DFT results

crystal & space group & case & theory & remark & result \\
\hline
monoclinic ZrTi5C6(010) slab & No. 12 & film 4.6 angstroms in thickness & DFT-HSE06 & - & calculated band-gap energy 0.00 eV \\
tetragonal Ba2Au7Sn & No. 115 & point defect Ge_Sn, 1 out of 4 & BEEF-vdW & doubtful: it relaxed to a cell whose proportions differ from the given one's by over 8% & density of electronic states g(E) within roughly 0.4 eV on either side of the Fermi level 0.359 states/eV per atom \\
rhombohedral HfTiC2 & No. 160 & point defect Mn_Ti (site 1 of 4), x_Mn = 8.33% & DFT-r2SCAN & - & density of electronic states g(E) within roughly 0.4 eV on either side of the Fermi level 0.140 states/eV per atom; spin polarization P close to the Fermi level 3.14 %; net μ_spin per cell 2.804 μB; maximum site-projected spin moment 2.767 μB \\
monoclinic Ni6Cu4Sn3Bi & No. 8 & point defect Sb_Sn (8-fold site), 1 out of 9 & DFT-r2SCAN & - & substitution energy -0.09 eV \\